First-principles data

| Crystal | Case | Functional | Ground-state QTAIM charge of Hf [e] | Bader charge of Hf with the core hole (hole charge included) [e] | Increase in the adsorbate's Bader electron population with the core hole (an overestimate of the charge transfer) |
|---|---|---|---|---|---|
| hydroxylated α-Al2O3(0001) (15.3 bridging OH/nm²) | Hf atom (bonded to 4 Br, and to 3 O of the surface) of intact adsorbed HfBr4, coverage 0.73 per nm² | r2SCAN on r2SCAN+rVV10 geometries | 2.43 | 2.36 | 0.31 |